DFT results

| compound | case | method | remark | result |
|---|---|---|---|---|
| NH₂O⁻-mediated aqueous scission of the edge Si-H bond of SiH-H in a 10-atom silicon cage capped with H in (100)-face fashion | 3 further explicit waters, etchant at 1 mol/L, associative path | r²SCAN-D4/SMD//B3LYP-D4 | this method missed its lab check; in ωB97M-V/SMD it lies below a neighboring minimum, so is no barrier from that side | Gibbs energy of activation Δ‡G for TS1 measured from the isolated reactants (formation of the Si-O bond, 25 °C) 27.0 kJ mol⁻¹ |
| the aqueous cleavage of the Ge-Ge bond of Ge(OGeH3)2(GeH3)-GeH3 (a cluster model of germanium under its native oxide) by F⁻ | 3 further explicit waters, etchant at 1 mol/L, direct path with no adduct | r²SCAN-D4/SMD//B3LYP-D4 | this method missed its lab check; no saddle was found, so a constrained structure stands in for it | Gibbs energy at 25 °C of transition state 1 (Ge–F formation with Ge–Ge scission) with respect to the infinitely separated reactants 110.2 kJ mol⁻¹ |
| aqueous oxidation of the Si-Sb bond of SiH2(OH)-SbH2 (a cluster model of antimony-doped silicon) by peracetic acid | 3 further explicit waters, etchant at 1 mol/L, multistep oxidation | PBE0-D3(BJ)/SMD//B3LYP-D4 | this method missed its lab check; in ωB97M-V/SMD it lies below a neighboring minimum, so is no barrier from that side | activation free energy ΔG‡ from the isolated reactants to TS1 at 25 °C (H transfer with formation of the Si-O bond) 70.7 kJ mol⁻¹ |
| splitting of the germanium–oxygen bond of Ge(OH)F₂-OSiH₃, a cluster mimicking the oxide formed from SiGe, by a water molecule in aqueous solution | 3 further explicit waters, in pure water, associative path | LC-ωPBE-D3(BJ)/SMD//B3LYP-D4 | this method missed its lab check; no saddle was found, so a constrained structure stands in for it; in ωB97M-V/SMD it lies below a neighboring minimum, so is no barrier from that side | Gibbs energy of activation Δ‡G for TS1 measured from the isolated reactants (formation of the Ge-O bond, 25 °C) 18.1 kJ mol⁻¹ |
| aqueous cleavage of the Sn-O bond of Sn(CH3)(OH)2-OSn(OH)2CH3 (a cluster model of a tin-oxo resist) by HF with H3O⁺ | 3 further explicit waters, etchant at 1 mol/L, its parts already together, a path on which the metal first binds the new group | ωB97M-V/C-PCM//B3LYP-D4 | this method missed its lab check; the vibrations don't confirm a saddle; includes the metal's uptake of water; the metal may hold too few waters; forms with a further bridge, which can be much lower, were left out | activation free energy ΔG‡ from the isolated reactants to TS1 at 25 °C (H transfer with formation of the Sn-F bond) -64.2 kJ mol⁻¹ |
| cleavage of the Si–Si bond in the Si cluster model SiH(SiH₃)₂-SiH₃ by aqueous F⁻ | 1 further explicit water, etchant at 1 mol/L, associative path | r²SCAN-D4/SMD//B3LYP-D4 | this method missed its lab check; no saddle was found, so a constrained structure stands in for it; with so few waters the separated reactants lie too high, so the etchant seems too reactive | Gibbs energy of activation Δ‡G for TS1 measured from the isolated reactants (formation of the Si-F bond, 25 °C) 20.9 kJ mol⁻¹ |
| H₂PO₄⁻-mediated cleavage of the Si-O bond of Si(OH)₃-OH in water | 3 further explicit waters, etchant at 1 mol/L, associative path | ωB97M-V/SMD//B3LYP-D4 | this method missed its lab check | Gibbs energy of activation Δ‡G for TS1 measured from the isolated reactants (formation of the Si-O bond, 25 °C) 38.0 kJ mol⁻¹; relative Gibbs energy of intermediate 1 (adduct, 25 °C, separated reactants = 0) 36.0 kJ mol⁻¹; G(TS2, 2 H transfers) − G(separated reactants) at 25 °C 58.2 kJ mol⁻¹; ΔG(IM2) relative to isolated reactants (adduct, T = 25 °C) 47.6 kJ mol⁻¹; relative free energy ΔG of the adduct INT3 at 25 °C with the separated reactants as reference 45.2 kJ mol⁻¹ |
| aqueous reaction of H₃PO₄ with Si(NH₂)₂(OH)–NHSiH₃ (a molecular model of silicon nitride) to cleave the Si–N linkage | 4 further explicit waters, etchant at 1 mol/L, associative path | ωB97M-V/C-PCM//B3LYP-D4 | this method missed its lab check; the vibrations don't confirm a saddle | Gibbs energy of activation Δ‡G for TS1 measured from the isolated reactants (formation of the Si-O bond, 25 °C) 6.0 kJ mol⁻¹ |
| Si-H oxidation in Si(OSiH₃)₃-H by aqueous H₂SO₅ (Si native oxide cluster model) | 3 further explicit waters, etchant at 1 mol/L, its parts already together, multistep oxidation | PBE0-D3(BJ)/SMD//B3LYP-D4 | this method missed its lab check; a structure keeps a stray imaginary mode | ΔG‡(TS1) relative to separated reactants (Si–O formation + 2 H transfers, 25 °C) 90.4 kJ mol⁻¹ |
| HBr-mediated In–As bond scission in the InAs model cluster In(OH)₂(H₂O)-AsH₂ in water | 3 further explicit waters, etchant at 1 mol/L, its parts already together, a path on which the metal first binds the new group | ωB97M-V/C-PCM//B3LYP-D4 | this method missed its lab check; includes the metal's uptake of water; the metal may hold too few waters | Gibbs energy of activation Δ‡G for TS1 measured from the isolated reactants (formation of the In-Br bond, 25 °C) -66.3 kJ mol⁻¹; ΔG of the second intermediate vs. separated reactants (bond intact, new ligand other than H2O on the metal, 25 °C) -35.5 kJ mol⁻¹; Gibbs free energy of the product complex relative to the separated reactants at 25 °C -39.3 kJ mol⁻¹ |
| Si-Si oxidation in the SiH(SiH₃)₂-SiH₃ silicon cluster model by H₂O₂(aq) | 4 further explicit waters, etchant at 1 mol/L, multistep oxidation | ωB97M-V/SMD//B3LYP-D4 | this method missed its lab check; no saddle was found, so a constrained structure stands in for it | Gibbs energy of activation Δ‡G for TS1 measured from the isolated reactants (formation of the Si-O bond, 25 °C) 105.6 kJ mol⁻¹ |
| the aqueous cleavage of the Si-N bond of SiF3-N(SiH3)2 (a cluster model of silicon nitride) by water | 1 further explicit water, in pure water, associative path | ωB97M-V/C-PCM//B3LYP-D4 | this method missed its lab check; the vibrations don't confirm a saddle | Gibbs energy of activation Δ‡G for TS1 measured from the isolated reactants (formation of the Si-O bond, 25 °C) 25.0 kJ mol⁻¹ |
| the aqueous oxidation of the Ge-Ge bond of Ge(OGeH3)3-GeH3 (a cluster model of germanium under its native oxide) by H2O2 | 3 further explicit waters, etchant at 1 mol/L, multistep oxidation | r²SCAN-D4/SMD//B3LYP-D4 | this method missed its lab check; in ωB97M-V/SMD it lies below a neighboring minimum, so is no barrier from that side | ΔG‡(TS1) relative to separated reactants (Ge–O formation + 2 H transfers, 25 °C) 56.2 kJ mol⁻¹ |
| HF-mediated Ge–Si bond scission in the SiGe model cluster Ge(OH)F₂-SiH₃ in water | 3 further explicit waters, etchant at 1 mol/L, associative path | ωB97M-V/C-PCM//B3LYP-D4 | this method missed its lab check; in ωB97M-V/SMD it lies below a neighboring minimum, so is no barrier from that side | activation free energy ΔG‡ from the isolated reactants to TS1 at 25 °C (H transfer with formation of the Ge-F bond) 20.6 kJ mol⁻¹ |
| oxidation by H₂O₂ in the presence of F⁻ in water of the Si-C bond of SiF₃-CH₂SiH₃, a molecular model of SiC or SiCO | 3 further explicit waters, etchant at 1 mol/L, its parts already together, multistep oxidation | ωB97M-V/SMD//B3LYP-D4 | this method missed its lab check; no saddle was found, so a constrained structure stands in for it; in ωB97M-V/SMD it lies below a neighboring minimum, so is no barrier from that side | Gibbs energy of activation Δ‡G for TS1 measured from the isolated reactants (formation of the Si-F bond, 25 °C) 21.4 kJ mol⁻¹ |
| Si-Si oxidation in the Si(SiH₃)(OH)₂-SiH₃ silicon cluster model by H₂O₂(aq) | 2 further explicit waters, etchant at 1 mol/L, multistep oxidation | LC-ωPBE-D3(BJ)/SMD//B3LYP-D4 | this method missed its lab check; in ωB97M-V/SMD it lies below a neighboring minimum, so is no barrier from that side | ΔG‡(TS1) relative to separated reactants (Si–O formation + 2 H transfers, 25 °C) 80.0 kJ mol⁻¹; ΔG of TS2 vs. separated reactants (H transfer, 25 °C) 77.7 kJ mol⁻¹ |